[DFT-HSE06] cubic calcium zirconium trioxide [Pm-3m]: computed E_g = 4.9 eV
[DFT-HSE06] LaCuAuGaGe [Imm2], 1 + 1 superlattice: computed E_g = 0.0 eV
[DFT-PBEsol] Sr2Pt6BC [P4mm], superlattice with 1/1 periodicity: computed E_g = 0.0 eV
[TASK] Yb2Eu2Bi2O [I4/mmm], 1 + 1 superlattice (remark: 4f levels left out): computed E_g = 0.0 eV
[optB86b-vdW] Hf2NiCu3Al2 [P3m1]: computed E_g = 0.0 eV
[DFT-HSE06] Ti2CuZn3 [R-3m]: computed E_g = 0.0 eV
[WC] Pb4Cd2Se3S3 [Pmmm], superlattice with 1/1 periodicity: computed E_g = 0.3 eV
[B1WC] BaSrO2 [P-6m2], superlattice with 3/3 periodicity: computed E_g = 3.9 eV
[DFT-HSE06] RuPt4Au [Amm2]: computed E_g = 0.0 eV
[DFT (LDA)] K6OS2 [P-3m1]: computed E_g = 1.7 eV
[TM] Fe3Ru [P6_3/mmc]: computed E_g = 0.0 eV
[rev-vdW-DF2] Ge2InGaBi2Se2 [P3m1], superlattice with 1/1 periodicity (remark: doubtful: the gap is so narrow that the bands may be crossed or inverted): computed E_g = 0.1 eV
[M08-SO] SrCdBiH [P4/nmm]: computed E_g = 2.8 eV
[DFT-HSE06] Mg2Hg4S4TeSe [Cm]: computed E_g = 1.2 eV
[MS-PBEl] KEuO2 [R-3m]: computed E_g = 0.0 eV
[DFT-HSE06] TiW [Pm-3m]: computed E_g = 0.0 eV